First-principles data

formula  space group  system  functional  result
RuPt5Ge2Si  Pm, monoclinic  +2% biaxial strain in the (100) plane  GGA-PBE  d_max from Si to its first coordination shell 2.557 angstrom; strain perpendicular to the (100) plane -3.053 %
alpha-ZrSi  Pnma  -  GGA-PBEsol  d_max from Si to its first coordination shell 2.903 angstrom
CoCuSi2  Pmc21  +2% biaxial strain in the (001) plane  GGA-PBEsol  d_max from Si to its first coordination shell 2.651 angstrom; strain perpendicular to the (001) plane -1.952 %
titanium vanadium silicide (Ti5V3Si8)  Cmmm, orthorhombic  +3% uniaxial strain along [001]  r²SCAN  d_max from Si to its first coordination shell 2.841 angstrom
CoNi4Si10  Immm  -1.2% biaxial strain in the (001) plane  GGA-PBEsol  d_max from Si to its first coordination shell 2.344 angstrom; strain perpendicular to the (001) plane 0.964 %
Cr2SiO4 (chromium(II) orthosilicate)  Fddd, orthorhombic  -1.5% uniaxial strain along [001]  GGA-PBE  d_max from Si to its first coordination shell 1.647 angstrom; mean transverse normal strain 0.792 %
InScSi2O7  C2, monoclinic  -2% biaxial strain in the (010) plane  GGA-PBEsol  d_max from Si to its first coordination shell 1.643 angstrom; strain perpendicular to the (010) plane 2.337 %
WGeSiO6  P2  -2% biaxial strain in the (001) plane  GGA-PBE  d_max from Si to its first coordination shell 1.637 angstrom; strain perpendicular to the (001) plane 1.493 %
SnGeSi2O8  C2, monoclinic  -1% biaxial strain in the (010) plane  r²SCAN  d_max from Si to its first coordination shell 1.627 angstrom; strain perpendicular to the (010) plane 0.435 %
hafnium zirconium silicide (HfZrSi4)  Pmma, orthorhombic  +0.5% biaxial strain in the (010) plane  GGA-PBE  d_max from Si to its first coordination shell 2.990 angstrom; strain perpendicular to the (010) plane -0.355 %
SiGe  P2_1/m, monoclinic  +2% biaxial strain in the (001) plane  GGA-PBEsol  d_max from Si to its first coordination shell 2.437 angstrom; strain perpendicular to the (001) plane -0.863 %
titanium tantalum vanadium silicide (TiTaVSi6)  P2, monoclinic  +1% biaxial strain in the (100) plane  r²SCAN  d_max from Si to its first coordination shell 3.261 angstrom; strain perpendicular to the (100) plane -0.301 %
W2GeSi3  Pm  -3% uniaxial strain along [001]  r²SCAN  d_max from Si to its first coordination shell 2.685 angstrom; mean transverse normal strain 0.442 %
GeSiO4  P2_1/c, monoclinic  +1% uniaxial strain along [001]  GGA-PBE  d_max from Si to its first coordination shell 1.875 angstrom; mean transverse normal strain -0.253 %
TiNb2TaSi4  Pmm2  -2% uniaxial strain along [100]  GGA-PBEsol  d_max from Si to its first coordination shell 2.937 angstrom; mean transverse normal strain 1.032 %
TiGeSiO6  P2, monoclinic  -1% biaxial strain in the (001) plane  r²SCAN  d_max from Si to its first coordination shell 1.618 angstrom; strain perpendicular to the (001) plane 1.192 %
ytterbium silicide (YbSi)  Cmcm, orthorhombic  -0.8% uniaxial strain along [100]  r²SCAN  d_max from Si to its first coordination shell 2.425 angstrom; mean transverse normal strain 0.181 %
ScYSi2O7  C2, monoclinic  -0.8% biaxial strain in the (100) plane  GGA-PBEsol  d_max from Si to its first coordination shell 1.658 angstrom; strain perpendicular to the (100) plane 0.657 %
Ge2Si3  C2/m, monoclinic  +2% biaxial strain in the (001) plane  r²SCAN  d_max from Si to its first coordination shell 2.440 angstrom; strain perpendicular to the (001) plane -1.106 %
ZrPtSi  Pnma  +2.25% biaxial strain in the (001) plane  GGA-PBEsol  d_max from Si to its first coordination shell 2.869 angstrom; strain perpendicular to the (001) plane -1.480 %
titanium palladium nickel silicide (Ti3Pd4NiSi8)  Pm, monoclinic  -1.5% uniaxial strain along [100]  GGA-PBE  d_max from Si to its first coordination shell 3.032 angstrom; mean transverse normal strain 0.607 %
SiO2 (silica)  C2/c, monoclinic  +0.8% uniaxial strain along [001]  GGA-PBEsol  d_max from Si to its first coordination shell 1.621 angstrom
hafnium zirconium titanium silicide (HfZrTi2Si8)  Cm, monoclinic  +1% biaxial strain in the (001) plane  GGA-PBE  d_max from Si to its first coordination shell 2.810 angstrom; strain perpendicular to the (001) plane -0.704 %
Ru2Pt2GeSi3  Pm, monoclinic  -1.5% biaxial strain in the (001) plane  r²SCAN  d_max from Si to its first coordination shell 2.726 angstrom; strain perpendicular to the (001) plane 1.322 %
Ti8Si7Ge  P2/m, monoclinic  +1.2% uniaxial strain along [100]  GGA-PBE  d_max from Si to its first coordination shell 2.976 angstrom; mean transverse normal strain -0.324 %
GeSi5N8  Pm, monoclinic  -1.5% uniaxial strain along [010]  GGA-PBE  d_max from Si to its first coordination shell 1.765 angstrom; mean transverse normal strain 0.280 %
barium hafnium indium silicide (BaHfInSi2)  Cmmm, orthorhombic  at 0.5 GPa  GGA-PBE  d_max from Si to its first coordination shell 2.822 angstrom; volumetric strain -0.896 %
ZrSi2O6  C2, monoclinic  +2% uniaxial strain along [100]  GGA-PBE  d_max from Si to its first coordination shell 1.641 angstrom; mean transverse normal strain -0.681 %
Y2GeSiO7  Cm, monoclinic  -1.5% uniaxial strain along [001]  GGA-PBE  d_max from Si to its first coordination shell 1.655 angstrom; mean transverse normal strain 0.513 %
Si2GeO6  C222, orthorhombic  +1% biaxial strain in the (001) plane  GGA-PBE  d_max from Si to its first coordination shell 1.629 angstrom; strain perpendicular to the (001) plane -1.249 %
Si3Ge3N8  Pm  +0.75% biaxial strain in the (010) plane  GGA-PBEsol  d_max from Si to its first coordination shell 1.780 angstrom; strain perpendicular to the (010) plane -0.333 %
vanadium silicide (VSi)  Amm2, orthorhombic  -1% uniaxial strain along [001]  GGA-PBE  d_max from Si to its first coordination shell 3.009 angstrom